Relaxed structures from a DFT study of Ni on Si's site at the Si core of the basal 90° Shockley partial in SiC (P63mc)

They can include metastable forms and reference structures, such as a clean host or a free molecule. Learned potentials proposed many of the starting structures, and made any amorphous part.

The defect in the dipole's cell (C448NiSi447, net moment 2 μB), relaxed in r2SCAN:
896
Lattice="19.5304 -20.1947 -1.4829 17.7455 20.1947 1.5496 0 0 12.3107" pbc="T T T"
C 7.013 -2.976 -0.085
Si 5.334 -2.251 -0.103
C 19.097 -17.969 -0.024
Si 20.896 -17.344 -0.029
C 15.687 -15.425 -0.002
C 20.979 -15.45 -0.007
Si 17.46 -14.8 -0.001
Si 22.773 -14.825 -0.003
C 17.499 -12.907 0.016
C 22.813 -12.92 0.021
Si 15.736 -12.275 0.02
Si 21.041 -12.283 0.02
Si 26.388 -12.316 0.044
C 10.429 -10.414 0.027
C 15.737 -10.396 0.035
C 21.055 -10.387 0.036
C 26.4 -10.398 0.049
Si 13.964 -9.779 0.036
Si 19.275 -9.756 0.039
Si 24.622 -9.745 0.044
C 8.651 -7.948 0.006
Si 10.424 -7.355 0.038
C 31.827 -5.329 0.038
Si 6.938 -4.849 -0.033
Si 28.196 -4.588 0.04
C 33.751 -2.819 0.007
C 28.196 -2.615 0.016
Si 31.989 -2.16 0.001
C 13.945 -7.9 0.051
C 19.258 -7.859 0.055
C 24.623 -7.827 0.056
C 29.982 -7.84 0.056
Si 15.701 -7.258 0.058
Si 21.032 -7.223 0.058
Si 26.406 -7.175 0.056
C 10.416 -5.506 0.06
C 15.651 -5.374 0.079
C 20.985 -5.329 0.072
C 26.395 -5.247 0.066
Si 12.144 -4.819 0.082
Si 17.4 -4.725 0.08
Si 22.758 -4.678 0.071
C 12.087 -2.934 0.127
C 17.284 -2.833 0.099
C 22.658 -2.782 0.079
Si 15.487 -2.218 0.114
Si 20.819 -2.176 0.086
Si 26.252 -2.071 0.114
C 15.255 -0.334 0.14
C 20.599 -0.294 0.097
Si 18.781 0.328 0.103
Si 24.066 0.386 0.139
Si 10.323 -2.407 0.154
Si 13.428 0.278 0.19
C 25.861 -0.223 0.258
C 9.898 -0.573 0.449
C 8.31 -0.557 1.099
C 4.438 -2.872 1.449
Si 7.893 -2.39 1.44
C 2.927 -0.316 1.417
C 29.645 -0.198 1.373
Si 4.756 0.294 1.367
C 4.934 2.185 1.431
Si 6.775 2.768 1.437
Si 18.239 -17.333 1.519
C 23.653 -15.47 1.532
C 18.324 -15.441 1.535
Si 14.828 -14.778 1.539
Si 20.106 -14.811 1.536
Si 7.77 -7.347 1.538
C 7.783 -5.491 1.52
C 31.011 -2.767 1.545
Si 2.714 -2.211 1.454
Si 34.677 -2.188 1.539
Si 29.224 -2.057 1.522
C 34.881 -0.293 1.514
Si 36.681 0.334 1.515
Si 31.426 0.382 1.468
C 31.589 2.273 1.526
Si 33.36 2.882 1.531
Si 28.165 3.028 1.549
C 6.817 4.676 1.493
C 12.21 9.772 1.549
Si 10.434 10.429 1.544
Si 15.777 10.407 1.55
C 15.803 12.309 1.531
C 21.101 12.289 1.534
Si 17.586 12.933 1.528
Si 22.873 12.892 1.535
Si 12.249 12.964 1.533
C 17.647 14.826 1.509
C 22.911 14.768 1.511
Si 14.11 15.479 1.511
Si 19.437 15.455 1.502
C 19.556 17.352 1.472
Si 17.812 17.996 1.477
C 14.855 -12.895 1.555
C 20.15 -12.911 1.556
C 25.486 -12.946 1.575
Si 13.09 -12.272 1.559
Si 18.382 -12.281 1.558
Si 23.711 -12.293 1.565
C 13.089 -10.406 1.572
C 18.39 -10.392 1.575
C 23.727 -10.387 1.579
Si 11.314 -9.807 1.569
Si 16.615 -9.764 1.578
Si 21.945 -9.751 1.58
Si 27.293 -9.748 1.59
C 11.305 -7.945 1.578
C 16.594 -7.874 1.594
C 21.934 -7.846 1.594
C 27.301 -7.818 1.594
Si 13.058 -7.298 1.592
Si 18.358 -7.239 1.597
Si 23.713 -7.205 1.597
Si 29.087 -7.178 1.589
C 13.024 -5.424 1.616
C 18.305 -5.351 1.614
C 23.676 -5.305 1.61
C 29.104 -5.244 1.581
Si 9.546 -4.916 1.601
Si 14.758 -4.752 1.623
Si 20.066 -4.707 1.613
Si 30.934 -4.668 1.57
Si 25.456 -4.641 1.617
C 19.949 -2.814 1.625
C 25.367 -2.74 1.645
Si 18.136 -2.198 1.635
Si 23.501 -2.145 1.633
C 17.924 -0.313 1.643
Si 21.426 0.346 1.645
C 10.508 2.084 1.645
C 15.935 2.203 1.639
C 21.243 2.238 1.628
C 26.427 2.394 1.637
Si 12.302 2.768 1.641
Si 17.697 2.84 1.625
Si 22.979 2.887 1.628
C 12.235 4.671 1.599
C 17.61 4.729 1.602
C 22.914 4.772 1.604
C 28.175 4.874 1.556
Si 8.624 5.285 1.558
Si 14.019 5.33 1.597
Si 19.373 5.371 1.598
Si 24.656 5.441 1.597
Si 29.946 5.453 1.553
C 8.635 7.217 1.553
C 13.991 7.238 1.575
C 19.336 7.264 1.578
C 24.64 7.31 1.58
C 29.953 7.321 1.567
Si 12.204 7.86 1.567
Si 17.556 7.883 1.574
Si 22.866 7.905 1.578
Si 28.178 7.924 1.57
C 17.551 9.774 1.555
C 22.857 9.775 1.562
Si 21.089 10.403 1.555
Si 26.398 10.385 1.567
C 9.56 -3.086 1.664
C 14.657 -2.859 1.652
Si 12.872 -2.26 1.675
C 23.232 -0.268 1.672
Si 16.108 0.31 1.666
C 12.578 -0.378 1.756
Si 10.706 0.185 1.888
Si 26.629 0.548 1.864
Si 7.492 0.208 2.746
C 5.618 -0.358 2.877
Si 28.827 0.546 2.851
Si 6.938 -4.85 3.045
C 7.013 -2.977 2.992
Si 5.334 -2.251 2.975
C 32.235 -0.267 3.022
Si 2.068 0.323 2.967
Si 34.031 0.347 3.049
C 7.682 2.105 2.966
C 2.234 2.214 2.988
Si 4.051 2.827 2.979
Si 5.927 5.332 3.033
C 20.291 14.811 3.046
Si 22.072 15.426 3.042
Si 16.784 15.465 3.045
C 16.901 17.363 3.023
C 19.093 -17.97 3.056
Si 20.894 -17.345 3.05
C 20.978 -15.45 3.071
C 15.681 -15.428 3.075
Si 17.456 -14.803 3.077
Si 22.772 -14.826 3.075
C 17.496 -12.909 3.094
C 22.813 -12.92 3.099
Si 15.733 -12.278 3.098
Si 21.04 -12.285 3.099
Si 26.388 -12.315 3.121
C 10.429 -10.417 3.106
C 15.737 -10.398 3.113
C 21.054 -10.389 3.115
C 26.4 -10.397 3.126
Si 13.964 -9.781 3.115
Si 19.274 -9.758 3.117
Si 24.621 -9.746 3.122
C 8.651 -7.949 3.083
C 13.945 -7.901 3.129
C 19.255 -7.861 3.134
C 24.62 -7.829 3.134
C 29.978 -7.831 3.128
Si 10.424 -7.356 3.116
Si 15.701 -7.258 3.136
Si 21.028 -7.227 3.136
Si 26.404 -7.178 3.137
C 10.416 -5.507 3.138
C 26.391 -5.257 3.148
C 31.82 -5.324 3.11
Si 28.187 -4.581 3.114
C 33.74 -2.815 3.082
C 28.176 -2.606 3.088
Si 31.973 -2.156 3.074
C 34.2 2.238 3.068
C 29 2.394 3.069
Si 9.543 2.691 3.136
Si 30.761 2.941 3.068
C 9.526 4.625 3.115
C 14.933 4.71 3.141
C 20.268 4.745 3.139
C 25.538 4.839 3.136
C 30.807 4.814 3.087
Si 11.319 5.294 3.129
Si 16.706 5.355 3.136
Si 22.022 5.393 3.136
Si 27.294 5.47 3.103
C 11.309 7.217 3.107
C 16.67 7.254 3.116
C 21.992 7.277 3.118
C 27.292 7.329 3.108
Si 9.53 7.862 3.092
Si 14.884 7.871 3.111
Si 20.216 7.89 3.114
Si 25.517 7.918 3.115
C 9.537 9.784 3.082
C 14.884 9.771 3.092
C 20.207 9.774 3.096
C 25.512 9.778 3.107
Si 13.107 10.411 3.086
Si 18.438 10.407 3.091
Si 23.739 10.393 3.098
C 13.133 12.322 3.073
C 18.459 12.303 3.071
C 23.742 12.265 3.079
Si 14.924 12.941 3.068
Si 20.236 12.923 3.069
C 14.983 14.837 3.052
C 15.652 -5.374 3.157
C 20.976 -5.335 3.151
Si 12.144 -4.818 3.159
Si 17.401 -4.725 3.158
Si 22.746 -4.689 3.152
C 12.088 -2.934 3.205
C 17.287 -2.832 3.176
C 22.628 -2.796 3.167
Si 10.324 -2.407 3.231
Si 15.489 -2.218 3.191
Si 20.799 -2.182 3.169
Si 26.23 -2.072 3.195
C 15.257 -0.333 3.216
C 20.566 -0.299 3.174
Si 18.764 0.326 3.18
Si 24.037 0.38 3.226
C 13.243 2.17 3.192
C 18.598 2.219 3.167
C 23.856 2.271 3.172
Si 15.017 2.818 3.174
Si 20.347 2.859 3.159
Si 25.558 2.978 3.169
Si 13.429 0.278 3.267
C 25.832 -0.215 3.357
C 9.898 -0.574 3.527
C 8.31 -0.557 4.176
C 29.598 -0.2 4.438
Si 4.757 0.294 4.445
C 4.438 -2.873 4.526
Si 7.893 -2.39 4.518
Si 2.714 -2.211 4.532
C 2.929 -0.316 4.495
Si 31.388 0.381 4.54
C 4.934 2.185 4.509
Si 6.775 2.768 4.515
C 18 19.893 4.537
Si 18.23 -17.335 4.597
C 23.653 -15.471 4.61
C 18.318 -15.443 4.613
Si 14.821 -14.784 4.617
Si 20.103 -14.812 4.614
C 14.851 -12.9 4.633
C 20.148 -12.913 4.634
Si 13.086 -12.279 4.637
Si 18.38 -12.283 4.637
Si 23.711 -12.294 4.643
C 13.087 -10.411 4.65
Si 11.314 -9.807 4.646
Si 7.77 -7.348 4.616
C 7.783 -5.492 4.598
Si 30.929 -4.667 4.644
C 31 -2.767 4.619
Si 34.668 -2.187 4.616
Si 29.208 -2.061 4.595
C 34.861 -0.292 4.597
Si 36.672 0.334 4.596
C 31.573 2.269 4.601
Si 33.348 2.878 4.608
Si 28.152 3.017 4.623
C 6.817 4.676 4.57
C 28.17 4.864 4.633
Si 8.624 5.285 4.636
Si 29.94 5.446 4.629
C 8.634 7.216 4.63
C 29.951 7.316 4.644
Si 12.204 7.861 4.644
Si 28.177 7.919 4.649
C 12.208 9.774 4.627
C 17.551 9.773 4.633
C 22.857 9.775 4.638
Si 10.432 10.433 4.619
Si 15.778 10.407 4.627
Si 21.089 10.403 4.632
Si 26.399 10.383 4.645
C 15.804 12.309 4.609
C 21.102 12.289 4.611
Si 17.587 12.933 4.606
Si 22.874 12.892 4.613
Si 12.247 12.968 4.607
C 17.648 14.826 4.587
C 22.911 14.768 4.589
Si 14.105 15.481 4.586
Si 19.438 15.455 4.581
C 19.556 17.352 4.551
Si 17.812 17.997 4.556
C 25.486 -12.946 4.652
C 18.389 -10.394 4.653
C 23.727 -10.388 4.657
Si 16.614 -9.766 4.656
Si 21.944 -9.752 4.657
Si 27.293 -9.749 4.668
C 11.306 -7.945 4.655
C 16.593 -7.875 4.672
C 21.933 -7.848 4.672
C 27.3 -7.82 4.674
Si 13.058 -7.298 4.67
Si 18.358 -7.24 4.676
Si 23.712 -7.207 4.675
Si 29.085 -7.178 4.665
C 13.025 -5.424 4.694
C 18.304 -5.352 4.694
C 23.673 -5.309 4.689
C 29.099 -5.243 4.654
Si 9.546 -4.916 4.678
Si 14.759 -4.751 4.701
Si 20.064 -4.709 4.695
Si 25.452 -4.646 4.696
C 9.56 -3.086 4.742
C 14.658 -2.858 4.729
C 19.946 -2.815 4.712
C 25.353 -2.746 4.726
Si 18.133 -2.197 4.717
Si 23.484 -2.154 4.713
C 17.916 -0.313 4.725
C 23.172 -0.279 4.716
Si 16.105 0.31 4.745
Si 21.388 0.345 4.716
C 10.508 2.084 4.723
C 15.934 2.203 4.717
C 21.233 2.238 4.7
C 26.41 2.4 4.714
Si 12.303 2.768 4.719
Si 17.695 2.84 4.703
Si 22.966 2.891 4.698
C 12.235 4.671 4.677
C 17.61 4.729 4.679
C 22.91 4.774 4.677
Si 14.019 5.33 4.675
Si 19.373 5.371 4.674
Si 24.654 5.44 4.671
C 13.991 7.238 4.652
C 19.336 7.264 4.655
C 24.639 7.308 4.657
Si 17.556 7.882 4.651
Si 22.866 7.904 4.653
Si 12.873 -2.26 4.753
C 12.579 -0.378 4.834
Si 10.706 0.185 4.965
Si 26.585 0.557 4.956
Si 7.492 0.208 5.824
Si 28.764 0.532 5.927
C 5.619 -0.358 5.955
Si 2.069 0.322 6.043
C 7.683 2.105 6.044
C 19.093 -17.971 6.131
Si 20.894 -17.345 6.126
C 20.978 -15.451 6.148
Si 6.938 -4.85 6.122
C 7.013 -2.977 6.07
Si 5.335 -2.251 6.053
Si 31.962 -2.159 6.148
C 32.179 -0.266 6.111
Si 34.002 0.347 6.133
C 2.235 2.214 6.065
C 34.184 2.235 6.147
C 28.984 2.373 6.143
Si 4.051 2.827 6.056
Si 30.743 2.931 6.144
Si 5.927 5.332 6.111
C 13.132 12.324 6.147
C 18.46 12.303 6.148
Si 14.924 12.943 6.145
Si 20.236 12.922 6.146
C 14.981 14.839 6.127
C 20.292 14.811 6.124
Si 22.073 15.425 6.119
Si 16.782 15.466 6.122
C 16.895 17.365 6.099
C 15.673 -15.434 6.153
Si 17.451 -14.806 6.155
Si 22.772 -14.826 6.152
C 17.493 -12.911 6.172
C 22.813 -12.92 6.177
Si 15.73 -12.282 6.175
Si 21.04 -12.285 6.176
Si 26.388 -12.316 6.198
C 10.43 -10.417 6.181
C 15.736 -10.401 6.191
C 21.054 -10.388 6.193
C 26.4 -10.399 6.203
Si 13.963 -9.782 6.191
Si 19.275 -9.758 6.195
Si 24.621 -9.746 6.2
C 8.651 -7.949 6.161
C 13.945 -7.902 6.207
C 19.257 -7.861 6.212
C 24.621 -7.829 6.212
C 29.981 -7.839 6.2
Si 10.424 -7.356 6.193
Si 15.701 -7.258 6.214
Si 21.029 -7.226 6.214
Si 26.404 -7.179 6.217
C 10.416 -5.507 6.216
C 15.651 -5.374 6.235
C 20.98 -5.334 6.231
C 26.39 -5.254 6.229
C 31.821 -5.324 6.183
Si 12.144 -4.818 6.237
Si 17.4 -4.725 6.237
Si 22.752 -4.687 6.235
Si 28.185 -4.589 6.19
C 33.734 -2.811 6.157
C 28.169 -2.614 6.164
C 18.596 2.22 6.245
C 23.833 2.271 6.239
Si 9.543 2.691 6.214
Si 20.345 2.86 6.239
Si 25.536 2.985 6.238
C 9.526 4.625 6.193
C 14.933 4.71 6.219
C 20.268 4.747 6.216
C 25.531 4.84 6.215
C 30.798 4.804 6.164
Si 11.319 5.294 6.207
Si 16.707 5.355 6.215
Si 22.019 5.401 6.209
Si 27.293 5.453 6.185
C 11.31 7.217 6.185
C 16.67 7.254 6.193
C 21.99 7.283 6.193
C 27.293 7.318 6.188
Si 9.53 7.861 6.169
Si 14.884 7.871 6.188
Si 20.215 7.892 6.191
Si 25.519 7.915 6.193
C 9.537 9.783 6.157
C 14.884 9.771 6.169
C 20.207 9.775 6.174
C 25.513 9.776 6.184
Si 13.107 10.412 6.163
Si 18.438 10.408 6.168
Si 23.739 10.391 6.175
C 23.742 12.264 6.157
C 12.088 -2.933 6.282
C 17.285 -2.832 6.256
C 22.642 -2.796 6.259
Si 10.324 -2.407 6.309
Si 15.487 -2.217 6.27
Si 20.805 -2.177 6.256
Si 26.215 -2.071 6.268
C 15.256 -0.333 6.296
C 20.557 -0.295 6.259
Si 13.429 0.278 6.346
Si 18.759 0.327 6.263
Si 23.954 0.372 6.255
C 13.243 2.17 6.271
Si 15.017 2.818 6.253
C 25.727 -0.228 6.397
C 9.899 -0.574 6.604
C 8.31 -0.557 7.254
Si 4.757 0.294 7.522
C 4.438 -2.873 7.604
Si 7.893 -2.39 7.595
Si 2.714 -2.212 7.609
C 2.929 -0.316 7.572
C 29.446 -0.203 7.57
Si 31.326 0.382 7.638
C 4.934 2.185 7.586
Si 6.775 2.768 7.593
C 6.817 4.676 7.648
C 19.555 17.352 7.628
Si 17.811 17.996 7.632
C 18.001 19.892 7.611
Si 18.233 -17.335 7.671
C 23.653 -15.47 7.687
C 18.32 -15.443 7.689
Si 14.814 -14.794 7.695
Si 20.104 -14.812 7.69
C 14.847 -12.907 7.711
C 20.148 -12.912 7.711
C 25.487 -12.946 7.73
Si 13.085 -12.279 7.712
Si 18.38 -12.283 7.713
Si 23.712 -12.294 7.721
C 13.087 -10.411 7.725
C 18.39 -10.393 7.73
C 23.728 -10.388 7.735
Si 11.314 -9.807 7.723
Si 16.615 -9.765 7.732
Si 27.294 -9.752 7.745
Si 21.946 -9.749 7.735
C 11.305 -7.945 7.732
C 16.594 -7.875 7.749
C 27.303 -7.826 7.749
Si 7.77 -7.348 7.693
Si 13.058 -7.298 7.747
Si 29.091 -7.192 7.736
C 7.783 -5.492 7.676
C 29.112 -5.272 7.719
Si 30.933 -4.674 7.719
C 31.006 -2.767 7.691
Si 34.668 -2.188 7.69
Si 29.209 -2.097 7.676
C 34.866 -0.294 7.663
Si 36.674 0.333 7.667
C 31.547 2.262 7.684
Si 33.334 2.872 7.688
Si 28.135 2.953 7.709
C 22.905 4.794 7.748
C 28.161 4.822 7.717
Si 8.625 5.285 7.714
Si 29.929 5.427 7.709
C 8.635 7.217 7.707
C 13.992 7.238 7.73
C 19.337 7.265 7.733
C 24.64 7.311 7.735
C 29.946 7.303 7.723
Si 12.204 7.86 7.722
Si 17.557 7.882 7.729
Si 22.865 7.903 7.732
Si 28.178 7.92 7.725
C 12.209 9.772 7.704
C 17.551 9.774 7.71
C 22.857 9.774 7.717
Si 10.433 10.429 7.694
Si 15.777 10.407 7.705
Si 21.089 10.403 7.71
Si 26.399 10.382 7.722
C 15.803 12.309 7.686
C 21.102 12.289 7.689
Si 17.587 12.934 7.683
Si 22.874 12.891 7.69
Si 12.247 12.967 7.682
C 17.647 14.826 7.664
C 22.911 14.767 7.667
Si 14.103 15.483 7.662
Si 19.437 15.455 7.658
C 21.938 -7.843 7.75
Si 18.358 -7.239 7.753
Si 23.719 -7.2 7.754
C 13.024 -5.424 7.771
C 18.304 -5.351 7.771
C 23.688 -5.294 7.771
Si 9.546 -4.916 7.756
Si 14.758 -4.751 7.778
Si 20.065 -4.707 7.774
Si 25.475 -4.629 7.787
C 9.56 -3.086 7.819
C 14.657 -2.859 7.808
C 19.946 -2.813 7.792
C 25.417 -2.703 7.844
Si 12.872 -2.26 7.831
Si 18.134 -2.196 7.796
Si 23.518 -2.138 7.813
C 17.919 -0.312 7.809
C 23.15 -0.303 7.757
Si 16.107 0.31 7.826
Si 21.395 0.351 7.808
C 10.508 2.084 7.801
C 15.935 2.203 7.796
C 21.234 2.243 7.78
C 26.381 2.37 7.787
Si 12.303 2.768 7.797
Si 17.697 2.841 7.784
Si 22.961 2.914 7.775
C 12.235 4.671 7.755
C 17.611 4.73 7.758
Si 14.019 5.33 7.753
Si 19.375 5.372 7.753
Si 24.655 5.444 7.754
C 12.579 -0.378 7.912
Si 10.706 0.185 8.043
Si 25.986 0.589 8.049
Si 7.492 0.208 8.902
C 5.619 -0.358 9.032
C 7.013 -2.977 9.147
Si 5.335 -2.251 9.13
Si 2.069 0.322 9.119
C 7.683 2.105 9.122
C 2.235 2.214 9.142
Si 4.051 2.827 9.133
C 19.095 -17.97 9.207
Si 20.895 -17.345 9.203
C 20.979 -15.45 9.225
C 15.681 -15.429 9.23
Si 17.456 -14.803 9.23
Si 22.772 -14.826 9.23
C 17.496 -12.909 9.249
C 8.651 -7.948 9.239
Si 6.938 -4.85 9.2
C 33.74 -2.815 9.235
Si 31.971 -2.162 9.226
C 32.21 -0.271 9.164
Si 34.018 0.344 9.194
Si 28.742 0.422 9.178
C 34.19 2.234 9.219
C 28.939 2.302 9.248
Si 30.719 2.902 9.233
C 30.785 4.784 9.246
Si 5.927 5.332 9.188
Si 9.53 7.861 9.247
C 9.539 9.783 9.235
C 14.884 9.771 9.247
Si 13.107 10.411 9.24
Si 18.438 10.407 9.246
C 13.131 12.323 9.224
C 18.459 12.303 9.226
C 23.742 12.264 9.234
Si 14.923 12.942 9.221
Si 20.236 12.922 9.224
C 14.98 14.84 9.203
C 20.291 14.811 9.201
Si 22.073 15.425 9.197
Si 16.781 15.466 9.199
C 16.895 17.364 9.176
C 22.813 -12.92 9.254
Si 15.732 -12.279 9.25
Si 21.041 -12.283 9.253
Si 26.388 -12.316 9.276
C 10.43 -10.414 9.26
C 15.736 -10.399 9.266
C 21.055 -10.386 9.27
C 26.401 -10.399 9.281
Si 13.964 -9.781 9.267
Si 19.275 -9.757 9.272
Si 24.622 -9.746 9.278
C 13.945 -7.901 9.284
C 19.258 -7.859 9.289
C 24.624 -7.828 9.289
C 29.98 -7.838 9.283
Si 10.424 -7.355 9.271
Si 15.701 -7.258 9.291
Si 21.032 -7.223 9.291
Si 26.409 -7.183 9.292
C 10.416 -5.507 9.293
C 15.651 -5.374 9.312
C 20.983 -5.331 9.308
C 26.414 -5.265 9.303
C 31.822 -5.327 9.262
Si 12.143 -4.818 9.314
Si 17.4 -4.724 9.314
Si 22.753 -4.678 9.312
Si 28.235 -4.641 9.273
C 17.284 -2.832 9.334
C 22.641 -2.788 9.332
C 28.291 -2.736 9.254
Si 15.487 -2.218 9.348
Si 20.81 -2.175 9.33
Si 26.483 -2.095 9.344
C 20.574 -0.294 9.347
Si 18.771 0.328 9.346
Ni 23.956 0.506 9.264
C 13.244 2.17 9.348
C 18.601 2.221 9.325
C 23.838 2.412 9.323
Si 9.543 2.691 9.291
Si 15.018 2.818 9.331
Si 20.352 2.861 9.32
Si 25.553 3.003 9.344
C 9.526 4.625 9.271
C 14.934 4.71 9.297
C 20.27 4.747 9.297
C 25.549 4.86 9.298
Si 11.319 5.294 9.284
Si 16.707 5.355 9.292
Si 22.023 5.397 9.295
Si 27.301 5.468 9.259
C 11.31 7.217 9.262
C 16.67 7.254 9.271
C 21.992 7.281 9.275
C 27.297 7.329 9.262
Si 14.884 7.871 9.266
Si 20.217 7.891 9.27
Si 25.52 7.917 9.271
C 20.207 9.774 9.252
C 25.513 9.778 9.262
Si 23.739 10.391 9.253
C 12.087 -2.934 9.36
Si 10.323 -2.407 9.386
C 15.256 -0.333 9.375
C 26.895 -0.216 9.433
Si 13.429 0.278 9.424
C 9.898 -0.574 9.682
C 8.31 -0.557 10.332
C 2.928 -0.316 10.649
Si 4.757 0.294 10.6
Si 18.239 -17.332 10.75
C 4.438 -2.872 10.681
Si 7.893 -2.39 10.673
Si 2.714 -2.211 10.686
C 34.872 -0.294 10.737
C 29.659 -0.236 10.651
Si 36.677 0.333 10.742
Si 31.422 0.371 10.715
C 4.934 2.185 10.664
Si 6.775 2.768 10.67
C 6.817 4.676 10.725
C 17.647 14.826 10.741
C 22.911 14.768 10.744
Si 14.105 15.48 10.74
Si 19.437 15.455 10.735
C 19.555 17.352 10.705
Si 17.811 17.996 10.709
C 18.002 19.892 10.685
C 23.653 -15.47 10.764
C 18.323 -15.441 10.766
Si 14.833 -14.773 10.773
Si 20.106 -14.81 10.768
C 14.857 -12.892 10.789
C 20.15 -12.911 10.788
C 25.487 -12.946 10.808
Si 13.091 -12.272 10.791
Si 18.381 -12.281 10.79
Si 23.712 -12.293 10.798
C 13.089 -10.406 10.804
C 18.39 -10.392 10.807
C 23.728 -10.387 10.812
Si 11.314 -9.805 10.802
Si 16.615 -9.764 10.809
Si 27.294 -9.752 10.824
Si 21.947 -9.748 10.812
C 11.305 -7.944 10.81
C 16.594 -7.874 10.826
C 21.939 -7.841 10.827
C 27.304 -7.825 10.83
Si 7.77 -7.347 10.771
Si 13.058 -7.298 10.825
Si 18.359 -7.239 10.83
Si 23.721 -7.197 10.83
Si 29.093 -7.192 10.828
C 7.783 -5.491 10.753
C 13.024 -5.424 10.849
C 18.305 -5.351 10.848
C 23.692 -5.291 10.841
C 29.119 -5.273 10.825
Si 9.546 -4.916 10.833
Si 20.066 -4.706 10.849
Si 30.945 -4.683 10.807
Si 25.479 -4.62 10.835
C 31.036 -2.785 10.788
C 25.432 -2.688 10.839
Si 34.673 -2.188 10.769
Si 23.544 -2.117 10.838
Si 29.261 -2.1 10.775
C 31.574 2.263 10.759
Si 33.349 2.877 10.761
Si 28.155 3.019 10.798
C 12.235 4.671 10.832
C 17.611 4.73 10.836
C 22.91 4.792 10.846
C 28.174 4.867 10.791
Si 8.624 5.285 10.791
Si 14.019 5.33 10.83
Si 19.375 5.372 10.832
Si 24.657 5.447 10.833
Si 29.942 5.446 10.79
C 8.635 7.217 10.785
C 13.992 7.238 10.808
C 19.337 7.265 10.812
C 24.641 7.314 10.814
C 29.952 7.316 10.801
Si 12.204 7.86 10.799
Si 17.557 7.883 10.807
Si 22.866 7.904 10.812
Si 28.18 7.923 10.802
C 12.209 9.772 10.782
C 17.551 9.774 10.788
C 22.856 9.775 10.795
Si 10.433 10.429 10.774
Si 15.777 10.407 10.782
Si 21.089 10.403 10.787
Si 26.399 10.384 10.8
C 15.802 12.309 10.763
C 21.101 12.289 10.767
Si 17.586 12.933 10.761
Si 22.874 12.892 10.768
Si 12.247 12.965 10.761
Si 14.758 -4.752 10.856
C 9.56 -3.086 10.897
C 14.656 -2.859 10.885
C 19.947 -2.814 10.865
Si 12.872 -2.26 10.908
Si 18.135 -2.198 10.872
C 17.922 -0.313 10.885
C 23.267 -0.267 10.911
Si 16.108 0.31 10.904
Si 21.459 0.356 10.862
C 10.508 2.084 10.878
C 15.936 2.203 10.873
C 21.244 2.243 10.862
C 26.419 2.394 10.884
Si 12.302 2.768 10.875
Si 17.698 2.841 10.861
Si 22.971 2.907 10.869
C 12.578 -0.378 10.99
Si 10.706 0.185 11.121
Si 26.741 0.58 11.158
Si 7.491 0.208 11.98
C 5.618 -0.358 12.11
Si 28.88 0.567 12.138
Si 2.069 0.323 12.198
C 7.682 2.105 12.199
C 2.235 2.214 12.22
Si 4.051 2.827 12.211
C 32.255 -0.272 12.255
Si 34.042 0.346 12.28
C 34.2 2.237 12.298
C 29.028 2.418 12.314
Si 30.776 2.954 12.308
C 9.525 4.625 12.348
C 30.816 4.823 12.322
Si 5.927 5.332 12.266
Si 27.295 5.471 12.337
C 11.31 7.217 12.34
C 16.67 7.254 12.349
C 27.293 7.331 12.34
Si 9.53 7.861 12.325
Si 14.884 7.872 12.344
Si 20.216 7.892 12.349
Si 25.518 7.92 12.349
C 9.539 9.783 12.315
C 14.884 9.771 12.324
C 20.206 9.775 12.329
C 25.512 9.78 12.341
Si 13.107 10.411 12.319
Si 18.438 10.408 12.324
Si 23.738 10.393 12.331
C 13.131 12.323 12.304
C 18.459 12.303 12.303
C 23.741 12.265 12.312
Si 14.923 12.942 12.3
Si 20.236 12.923 12.301
C 14.981 14.838 12.282
C 20.291 14.811 12.279
Si 22.072 15.426 12.274
Si 16.782 15.465 12.277
C 16.898 17.363 12.254
C 13.243 2.17 12.426
C 18.603 2.22 12.401
C 23.86 2.276 12.408
Si 9.543 2.691 12.369
Si 15.017 2.818 12.407
Si 20.353 2.858 12.396
Si 25.558 2.982 12.412
C 14.933 4.71 12.375
C 20.27 4.746 12.375
C 25.54 4.842 12.372
Si 11.319 5.294 12.362
Si 16.706 5.355 12.37
Si 22.021 5.4 12.376
C 21.991 7.283 12.355
C 18.002 19.893 13.764
